Crystal, Space group, Case, Functional, Remark, Result, expt.
BaZnOS, P3m1, "N substituting for O, 1 in 9", HSE03, doubtful, theoretical largest energy gap near the Fermi level 1.521 eV; theoretical energy separation between the highest filled and lowest empty states 1.521 eV, undoped BaZnOS (orthorhombic): band gap 3.9 eV
Pt5Zn2Al, Pbam, "Pd substituting for Pt (next to 1 Al, 7 Pt and 4 Zn), 1 in 20", r2SCAN+SOC, -, D(E) averaged from about 0.4 eV below to about 0.4 eV above EF 0.360 states/eV per atom, -
trigonal CoNiCu2, "P3m1, #156", "(11-20) face, 5.0 Å thick layer", DFT-HSE06, -, net magnetization 0.72 μB/atom, -
Rh8In, I4/mmm, "(100) surface, 8.1 Å film", MVS, -, D(E) averaged from about 0.2 eV below to about 0.2 eV above EF 1.794 states/eV per atom, -
monoclinic TiNb4, "C2/m, #12", "(100) face, 13.4 Å thick layer", optB88-vdW, -, surface energy 2.44 J/m², -
monoclinic Ni4ZnAl, "C2/m, #12", "Au dopant on a Ni site (next to 3 Al, 7 Ni and 2 Zn), 1/24 substitution", DFT-r2SCAN, -, unit-cell parameter a 8.445 Å; cell length b 2.610 Å; lattice parameter c 6.818 Å; average distance from the dopant site to its 12 nearest neighbors 2.600 Å; ΔV_atom/V_atom 1.995 %, -
LaPd6In, P4/mmm, "neutral La vacancy, 32-atom cell, from the pure elements", DFT (LDA), doubtful: it includes the strain energy of another functional's geometry, energy of formation 6.34 eV, -
In2Se, P-3m1, "Pb substituting for In, 1 in 18", SevenNet-0 (machine-learned potential), -, ΔE_sub 0.04 eV, -
tetragonal Ba2MgS2I2, "I4/mmm, #139", "(100) face, 9.9 Å thick layer", HISS, -, electron affinity 1.99 eV, -
GaBP2, Pmc21, "Ge substituting for P (site 2 of 2), 1 in 16", DFT-r2SCAN, -, theoretical energy separation between the highest filled and lowest empty states 0.000 eV, -
tetragonal Mg5Au3, "I4/mcm, #140", "(101) face, 11.9 Å thick layer", r2SCAN+SOC, -, D(E) averaged from about 0.2 eV below to about 0.2 eV above EF 0.332 states/eV per atom, -
WSi4C5, R3m, -, DFT-HSE06, doubtful: the cell's symmetry or starting geometry may have kept it from a lower structure, D(E) averaged from about 0.4 eV below to about 0.4 eV above EF 0.181 states/eV per atom, -
RbAgHgSe2, C2/m, "(010) surface, 6.6 Å film", DFT (LDA), -, ionization energy 4.22 eV, -
BaIrCu, C2/m, "La substituting for Ba, 1 in 12", DFT-r2SCAN, -, unit-cell parameter a 11.68 Å; cell length b 4.439 Å; lattice parameter c 6.102 Å; average distance from the dopant site to its 11 nearest neighbors 3.317 Å; ΔV_atom/V_atom -1.199 %, -
tetragonal HfZrN2O, "I4mm, #107", "(100) face, 6.0 Å thick layer", DFT-HSE06, -, surface energy 1.19 J/m², -
orthorhombic CaCuO2, "Cmcm, #63", "Se dopant on an O site (3-fold site), 1/16 substitution", r2SCAN+D3(BJ), -, D(E) averaged from about 0.4 eV below to about 0.4 eV above EF 0.204 states/eV per atom, -